RbTl2InCl4 (#10); r²SCAN+rVV10; avg. Bader vol. (Rb): 27.6 Å3; avg. Bader vol. (Tl): 32.6 Å3; avg. Bader vol. (In): 31.8 Å3; avg. Bader vol. (Cl): 34.2 Å3
C4H5BK2O7 (P212121); r²SCAN+rVV10; avg. Bader vol. (K): 19.9 Å3; avg. Bader vol. (H): 3.1 Å3; avg. Bader vol. (B): 1.6 Å3; avg. Bader vol. (C): 8.3 Å3; avg. Bader vol. (O): 17.2 Å3
LaCuAl (#12); r2SCAN; avg. Bader vol. (La): 24.3 Å3; avg. Bader vol. (Cu): 21.7 Å3; avg. Bader vol. (Al): 19.9 Å3
C22H36CoN6O12 (P-1); r²SCAN+rVV10; avg. Bader vol. (N): 12.2 Å3; avg. Bader vol. (H): 5.3 Å3; avg. Bader vol. (Co): 9.7 Å3; avg. Bader vol. (C): 7.5 Å3; avg. Bader vol. (O): 16.9 Å3
ZnIn5Ga4 (#12); r2SCAN; avg. Bader vol. (Zn): 16.4 Å3; avg. Bader vol. (In): 25.3 Å3; avg. Bader vol. (Ga): 19.7 Å3
heidornite (Na2Ca3B5O8(SO4)2(OH)2Cl); r2SCAN; avg. Bader vol. (O): 14.8 Å3
YZr5 (#8); r2SCAN; avg. Bader vol. (Y): 18.9 Å3; avg. Bader vol. (Zr): 25.8 Å3
Nb2VSi6 (#21); r2SCAN; avg. Bader vol. (Nb): 13.4 Å3; avg. Bader vol. (V): 10.2 Å3; avg. Bader vol. (Si): 14.7 Å3
SrPd2Bi (#33); r2SCAN; avg. Bader vol. (Sr): 19.6 Å3; avg. Bader vol. (Pd): 23.5 Å3; avg. Bader vol. (Bi): 27.8 Å3
Sr2Zn2Sb3 (#12); r²SCAN+rVV10; avg. Bader vol. (Sr): 20.2 Å3; avg. Bader vol. (Zn): 18.3 Å3; avg. Bader vol. (Sb): 40.8 Å3
delafossite LuAgO2 (R-3m); r2SCAN; avg. Bader vol. (Ag): 22.5 Å3; avg. Bader vol. (Lu): 12.0 Å3; avg. Bader vol. (O): 14.0 Å3
K3Pa3PuTe8 (#166); r²SCAN+rVV10; avg. Bader vol. (K): 22.5 Å3; avg. Bader vol. (Pa): 24.0 Å3; avg. Bader vol. (Pu): 23.9 Å3; avg. Bader vol. (Te): 49.6 Å3
TiSbS3 (#62); r²SCAN+rVV10; avg. Bader vol. (Ti): 9.6 Å3; avg. Bader vol. (Sb): 22.1 Å3; avg. Bader vol. (S): 24.8 Å3
Tl3CeSc2S6 (C2/m); r²SCAN+rVV10; avg. Bader vol. (Tl): 28.7 Å3; avg. Bader vol. (Ce): 19.8 Å3; avg. Bader vol. (Sc): 10.4 Å3; avg. Bader vol. (S): 28.1 Å3
PtAuZn2 (#123); r2SCAN; avg. Bader vol. (Pt): 18.5 Å3; avg. Bader vol. (Au): 19.4 Å3; avg. Bader vol. (Zn): 10.9 Å3
C6H2Ag2N2O4 (P43); r²SCAN+rVV10; avg. Bader vol. (Ag): 18.7 Å3; avg. Bader vol. (C): 6.7 Å3; avg. Bader vol. (O): 14.0 Å3; avg. Bader vol. (N): 11.9 Å3; avg. Bader vol. (H): 4.7 Å3
SrAgGe2O6 (#15); r2SCAN; avg. Bader vol. (Ag): 18.2 Å3; avg. Bader vol. (Sr): 16.7 Å3; avg. Bader vol. (Ge): 8.4 Å3; avg. Bader vol. (O): 16.8 Å3
Tl3CeSb2Se6 (#12); r²SCAN+rVV10; avg. Bader vol. (Tl): 30.7 Å3; avg. Bader vol. (Ce): 21.5 Å3; avg. Bader vol. (Sb): 22.5 Å3; avg. Bader vol. (Se): 31.9 Å3
Sr3BiGaO6 (#14); r2SCAN; avg. Bader vol. (Sr): 16.7 Å3; avg. Bader vol. (Bi): 22.6 Å3; avg. Bader vol. (Ga): 7.1 Å3; avg. Bader vol. (O): 14.9 Å3
Ni2F5 (#12); r²SCAN+U; avg. Bader vol. (Ni): 8.3 Å3; avg. Bader vol. (F): 12.6 Å3
Au4Ga2Sn5 (#12); r2SCAN; avg. Bader vol. (Au): 25.1 Å3; avg. Bader vol. (Ga): 16.4 Å3; avg. Bader vol. (Sn): 23.0 Å3
SrTi(PO4)2 (#15); r2SCAN; avg. Bader vol. (Sr): 17.7 Å3; avg. Bader vol. (Ti): 6.7 Å3; avg. Bader vol. (P): 2.8 Å3; avg. Bader vol. (O): 15.6 Å3
RbCd(SCN)3 (P21/c); r2SCAN; avg. Bader vol. (Rb): 29.7 Å3; avg. Bader vol. (Cd): 15.7 Å3; avg. Bader vol. (C): 11.3 Å3; avg. Bader vol. (N): 20.0 Å3; avg. Bader vol. (S): 30.7 Å3
KNaCd2Br6 (R3); r²SCAN+rVV10; avg. Bader vol. (K): 21.9 Å3; avg. Bader vol. (Na): 10.3 Å3; avg. Bader vol. (Cd): 17.1 Å3; avg. Bader vol. (Br): 38.5 Å3